Computed values

DFT-PBEsol predicts that ordered Ga0.25Sc0.25In0.5N (Cm) has a hole effective mass mh* harmonically averaged over directions of 0.519 m_0.

revPBE+D3 predicts that ordered BiSbS1.5Se1.5 (R3m) (ε_[1-100] = +1%, uniaxial) (remark: doubtful: the gap is so narrow that the bands may be inverted) has a hole effective mass mh* harmonically averaged over directions of 0.233 m_0.

DFT (r2SCAN) predicts that HfSiC2 (P3m1) (ε_[0001] = +1%, uniaxial) has a hole effective mass mh* harmonically averaged over directions of 0.836 m_0, an E_strain of 0.702 meV/atom and a uniaxial tensile stress (negative in compression) of 1.856 GPa.

DFT (r2SCAN) predicts that ordered GeS0.25Se0.5Te0.25 (Pm) has a hole effective mass mh* harmonically averaged over directions of 0.499 m_0.